formula; symmetry; system; experiment; method; remark; result
ilmenite-type LiNbO3; R-3; -; LiNbO3 (R3c): smallest direct gap = 4.0 eV (single crystal, 298 K, direct transition); DFT-LDA; -; calculated min. direct gap 3.945 eV
TiVGeSi3; C2; -2.4% uniaxial strain along [100]; -; SevenNet-l3i5 (machine-learned potential); -; volume per atom 13.7 Å3/atom
Ca1 O2 Zn1; No. 115; -; -; GGA-PBEsol; -; volume per atom 12.9 Å3/atom
GeTe; -; sheet; -; GGA-PBEsol; -; valence band maximum below the vacuum level 4.07 eV
Al1 Cr2 O4; No. 141; -; -; PET-OMat-S (machine-learned potential); doubtful; volume per atom 10.5 Å3/atom
O6 Sn1 Sr2 Zr1; No. 83; (110) plane strained biaxially by +1%; -; GGA-PBEsol; -; calculated bandgap energy 3.18 eV
As6 Ga1 In5; No. 157; -; -; r²SCAN; -; "elastic constant C33 121.5 GPa; elastic constant C44 25.20 GPa; ν_H 0.281; empirically predicted hardness H_V 4.624 GPa; polycrystalline longitudinal sound velocity 4.267 km s⁻¹; polycrystalline shear wave velocity 2.357 km s⁻¹"
C1 Ge7; No. 156; -; -; r2SCAN+rVV10; -; average DOS within approximately ±0.4 eV of the Fermi level 0.097 states/eV per atom